## fluorinated monoclinic HfO2(001) surface with 7.6 bridging F atoms per nm², C atom (in C5HF6O2; bonded to H and 2 C) of reacted hexafluoroacetylacetone (enol) (split into C5HF6O2 (on Hf) and H (on O)), adsorbate coverage of 0.95 per nm²
HSE06 ΔSCF on r2SCAN+rVV10 geometries results
remark: its lab check passed, but had no case like this; one of several forms of this termination; the surface is metastable, as it has a lower form; other products may be lower
BE(C 1s) relative to E_vac of the surface prior to adsorption (single-line experimental calibration): 290.73 eV